- Sc₂S₃ (C2/m, no. 12), uniaxial strain ∥ [010]: -1.5%: DFT-HSE06 calculated bandgap 2.0 eV [experiment: unstrained Sc2S3 (Fddd): band gap 2.78 eV]
- Ba₂CaB₂Se₅S (P1, no. 1): DFT-HSE06 mean shortest distance from Se to any other atom 1.946 Å
- IrAl₆Si₂ (P6̄2m, no. 189): rVV10 average DOS within approximately ±0.2 eV of the Fermi level 0.207 states/eV per atom
- Hg4Se3S (Amm2), -4.5% uniaxial strain along [010]: Stillinger-Weber (force field) volume 29 A^3/atom
- Ni₂AgCuIn₂ (P3m1, no. 156): HSEsol calculated bandgap 0.0 eV
- CsLiCdS₂ (I4̄m2, no. 119): PET-OMat-S (machine-learned potential) bulk modulus B 24 GPa
- GaBNAs (P6̄m2, no. 187), biaxially strained by -3% in the (0001) plane: LC-ωPBE calculated bandgap 4.1 eV
- Ba₂HfPdO₆ (Fm3̄m, no. 225): DFT-PBEsol ν_H 0.252, longitudinal sound velocity v_l (polycrystalline) 6.130 km s⁻¹, transverse sound velocity v_t of the polycrystalline aggregate 3.530 km s⁻¹, Debye characteristic temperature from elastic data 492.5 K
- HgMoO₄ (C2/c, no. 15), biaxially strained by +2.4% in the (100) plane: DFT-r2SCAN wavenumber of the lowest-lying optical phonon at the Brillouin zone centre (negative if imaginary) 60.32 cm-1, average high-frequency dielectric constant 4.787, directionally averaged long-wavelength refractive index 2.188
- InGeTe₂ (R3̄m, no. 166), uniaxial strain ∥ [11̄00]: +1%: DFT-r2SCAN unit-cell parameter a 4.338 Å, c 21.07 Å, mass per unit volume 6.462 g/cc, ⟨d_NN⟩ 3.026 Å, minimum first-shell coordination distance d_min of Te 3.002 Å, maximum distance from Te to its first-shell neighbors 3.112 Å
- TaV2MoO6 (R3), at 5 GPa: DFT-r2SCAN (remark: doubtful; without LO-TO splitting) maximum zone-center phonon frequency (no LO-TO splitting) 706 cm-1
- Sn4SiGe3 (Pmm2), +6.75% shear strain between [001] and [100]: DFT-PBEsol wavenumber of the lowest-lying optical phonon at the Brillouin zone centre (negative if imaginary) 28.83 cm-1
- B₅P₃AsSb (R3m, no. 160), +1.8% shear deformation between [11̄00] and [0001]: DFT-r2SCAN wavenumber of the lowest-lying optical phonon at the Brillouin zone centre (negative if imaginary) 93.85 cm-1
- V₄Cr (R3̄m, no. 166): DFT-r2SCAN volume 13 A^3/atom
- Sc₃GeO (Pm3̄m, no. 221): DFT-r2SCAN volume 16 A^3/atom
- In₃TeS₂ (C2/m, no. 12): DFT (LDA) hole conductivity effective mass (directional harmonic mean) 0.177 mₑ